First-principles data

r2SCAN meta-GGA predicts that the Ca-La-Ni-In compound CaLaNi4In2 (Pmm2) has an absorption cross section per unit volume of a small sphere in water from 400 to 700 nm of 19 μm²/μm³ and an absorption cross section per unit volume of a small sphere in water from 700 to 1350 nm of 5.5 μm²/μm³. r2SCAN meta-GGA gives the Ag-Ga compound Ag5Ga4 (I4/mmm) a reflectance at a wavelength of 450 nm of 83 %, a reflectance at a wavelength of 550 nm of 83 %, a reflectance at a wavelength of 633 nm of 83 % and a reflectance at a wavelength of 650 nm of 84 %.